Simulation summary

[r2SCAN with independent particles and HSE06's gap] K5TeSe2 (space group I4/m): spread of the absorption onset energy E_onset between polarisations = 1.45 eV, ε_∞ (IPA) = 4.74, theoretical maximum solar cell efficiency for a film 500 nm thick = 11.6 %
[r2SCAN with independent particles and HSE06's gap] potassium indium bromide (KInBr2) (space group Cmcm): spread of the absorption onset energy E_onset between polarisations = 0.55 eV, ε_∞ (IPA) = 4.76, theoretical maximum solar cell efficiency for a film 500 nm thick = 19.5 %, absorption coefficient at 589 nm = 5.29 per μm
[r2SCAN+U with independent particles and r2SCAN+U's gap] manganese iron chromium oxide (MnFe2CrO6) (space group P1): spread of the absorption onset energy E_onset between polarisations = 0.25 eV, ε_∞ (IPA) = 7.28, absorption coefficient at 589 nm = 12.71 per μm, theoretical maximum solar cell efficiency for a film 30 nm thick = 6.8 %
[r2SCAN with independent particles and HSE06's gap] W7Te6S8 (space group P-6): spread of the absorption onset energy E_onset between polarisations = 0.94 eV, ε_∞ (IPA) = 12.76, theoretical maximum solar cell efficiency for a film 500 nm thick = 32.9 %, absorption coefficient at 589 nm = 5.93 per μm
[r2SCAN with independent particles and HSE06's gap] titanium tin oxide (Ti2SnO6) (space group C2/c), gap: HSE06, wavelength: 2000, thickness: 500: spread of the absorption onset energy E_onset between polarisations = 0.19 eV, absorption coefficient at 2000 nm = 0.00 per μm, theoretical maximum solar cell efficiency for a film 500 nm thick = 0.0 %, ε_∞ (IPA) = 4.86, Abbe number (ν_d) = 23.0
[r2SCAN+rVV10 with independent particles and HSE06's gap] LiInF2 (space group I4/mcm), gap: HSE06, wavelength: 589, thickness: 500: spread of the absorption onset energy E_onset between polarisations = 1.72 eV, theoretical maximum solar cell efficiency for a film 500 nm thick = 33.0 %, ε_∞ (IPA) = 5.86
[r2SCAN+rVV10 with independent particles and HSE06's gap] lithium barium niobium oxide (Li2BaNb4O8) (space group P2_1/m): spread of the absorption onset energy E_onset between polarisations = 0.28 eV, ε_∞ (IPA) = 7.70, theoretical maximum solar cell efficiency for a film 500 nm thick = 24.2 %, absorption coefficient at 589 nm = 5.02 per μm
[r2SCAN+U with independent particles and r2SCAN+U's gap] Lu2CuFeO6 (space group P21/c): spread of the absorption onset energy E_onset between polarisations = 0.33 eV, ε_∞ (IPA) = 14.30, absorption coefficient at 589 nm = 12.24 per μm, theoretical maximum solar cell efficiency for a film 50 nm thick = 2.6 %
[r2SCAN+U with independent particles and r2SCAN+U's gap] o-MnLuO3: spread of the absorption onset energy E_onset between polarisations = 0.33 eV, ε_∞ (IPA) = 6.18, absorption coefficient at 589 nm = 19.81 per μm, theoretical maximum solar cell efficiency for a film 50 nm thick = 4.7 %
[r2SCAN+rVV10 with independent particles and G0W0's gap] chalcopyrite InLiTe2, gap: G0W0, wavelength: 589, thickness: 500: spread of the absorption onset energy E_onset between polarisations = 0.08 eV, absorption coefficient at 589 nm = 0.00 per μm, theoretical maximum solar cell efficiency for a film 500 nm thick = 7.1 %, ε_∞ (IPA) = 6.13
[r2SCAN+rVV10 with independent particles and HSE06's gap] Ge5As4P25 (space group C2): spread of the absorption onset energy E_onset between polarisations = 1.19 eV, ε_∞ (IPA) = 11.06, theoretical maximum solar cell efficiency for a film 500 nm thick = 25.1 %, absorption coefficient at 589 nm = 8.50 per μm
[r2SCAN+rVV10 with independent particles and HSE06's gap] silver indium sulfide (AgInS2) (space group R-3m): spread of the absorption onset energy E_onset between polarisations = 0.56 eV, ε_∞ (IPA) = 6.20, theoretical maximum solar cell efficiency for a film 500 nm thick = 7.3 %, absorption coefficient at 589 nm = 0.00 per μm
[r2SCAN+D4 with independent particles and HSE06's gap] Ga2Ge2SeS (space group P3m1): spread of the absorption onset energy E_onset between polarisations = 1.34 eV, theoretical maximum solar cell efficiency for a film 500 nm thick = 17.6 %, ε_∞ (IPA) = 8.60, absorption coefficient at 589 nm = 2.52 per μm
[r2SCAN+rVV10 with independent particles and HSE06's gap] CdCu2SiTeSe3 (space group Cm): spread of the absorption onset energy E_onset between polarisations = 0.11 eV, ε_∞ (IPA) = 8.14, theoretical maximum solar cell efficiency for a film 500 nm thick = 30.3 %, absorption coefficient at 589 nm = 5.29 per μm
[r2SCAN with independent particles and r2SCANh's gap] chalcopyrite ZnGeSb2 (space group I-42d), gap: own, wavelength: 589, thickness: 500: spread of the absorption onset energy E_onset between polarisations = 0.10 eV, absorption coefficient at 589 nm = 47.43 per μm, theoretical maximum solar cell efficiency for a film 500 nm thick = 17.5 %, ε_∞ (IPA) = 15.69
[r2SCAN+U with independent particles and HSE06's gap] pyrolusite (MnO2), gap: HSE06, wavelength: 589, thickness: 500: spread of the absorption onset energy E_onset between polarisations = 0.49 eV, absorption coefficient at 589 nm = 0.23 per μm, theoretical maximum solar cell efficiency for a film 500 nm thick = 13.8 %, ε_∞ (IPA) = 7.93